First-principles data

Calculations on the Fe₅Co₃ (100) surface (#139) (film thickness 5.9 Å) with MEAM (force field) yield a surface energy of 2.44 J/m².
Calculations on the (0001) surface of Rh (R-3m) (19.6 Å film) with DFT (r2SCAN) yield a surface energy of 2.14 J/m².
Calculations on the Ir₂AuZn₃ (101) surface (#123) (film thickness 11.6 Å) with DFT-LDA (remark: doubtful: it includes the strain energy of another functional's geometry) yield a surface energy of 2.32 J/m².
With rev-vdW-DF2, we obtain for the PtAgCu₂ (110) surface (#123) (film thickness 3.9 Å) (remark: doubtful: it includes the strain energy of another functional's geometry) a surface energy of 1.72 J/m².
With DFT (r2SCAN), we obtain for the (110) surface of Y3ScIr4 (P4/mmm) (9.3 Å film) a surface energy of 1.65 J/m².
Calculations on the (010) surface of Mg2CdS2Se (Cmc21) (7.1 Å film) with DFT (PBEsol) yield a surface energy of 0.47 J/m².
Calculations on the (10-10) surface of SrLa2 (P-3m1) (13.1 Å film) with r2SCAN+SOC (remark: doubtful: it includes the strain energy of another functional's geometry) yield a surface energy of 0.65 J/m².
With DFT-LDA, we obtain for the ordered In₀.₆Ga₀.₄As₀.₈Sb₀.₂ (11-20) surface (#160) (film thickness 8.5 Å) (remark: doubtful: it includes the strain energy of another functional's geometry) a surface energy of 0.56 J/m².
Calculations on the MgPd₂Ga (110) surface (#225) (film thickness 8.7 Å) with DFT-LDA (remark: doubtful: it includes the strain energy of another functional's geometry) yield a surface energy of 1.30 J/m².
With hybrid DFT (HSE06), we obtain for the (110) surface of TlPbBr3 (Cmcm) (12.4 Å film) a surface energy of 0.15 J/m².
Calculations on the Au₃Ag (0001) surface (#194) (film thickness 4.8 Å) with DFT (r2SCAN) yield a surface energy of 0.79 J/m².
With DFT (PBEsol), we obtain for the (001) surface of V3W (Cmcm) (4.3 Å film) a surface energy of 2.97 J/m².
Calculations on the ScZnIn₂ (001) surface (#63) (film thickness 9.9 Å) with r2SCAN+rVV10 yield a surface energy of 1.05 J/m².
With PET-MAD-S 1.6 (machine-learned potential), we obtain for the Ag₂In₂Sn (101) surface (#127) (film thickness 6.1 Å) a surface energy of 0.48 J/m².
With DFT (PBEsol), we obtain for the SrCaHgAs₂ (100) surface (#36) (film thickness 8.7 Å) a surface energy of 0.92 J/m².
Experiment gives ZrO2 (monoclinic, P21/c) a mean surface energy of 2.9 J/m² (surface enthalpy, hydrated surface, averaged over facets, calorimetry on nanoparticles). Calculations on the anatase-type ZrO₂ (110) surface (film thickness 5.7 Å) with DFT-LDA (remark: doubtful: it includes the strain energy of another functional's geometry) yield a surface energy of 1.62 J/m².